First-principles data

Within optB88-vdW, NbHfCSi (R3m, #160) is found to have a formation energy of -0.59 eV per atom. MnNdSi3 (P63/mmc, #194) was studied in PBE, where its formation energy equals -0.48 eV per atom.